First-principles data

Calculations on Ta2VIr3Rh3Zn3 [Imm2] with r2SCAN yield a mean bond length at the V site for 12-fold coordination of 2.709 Å.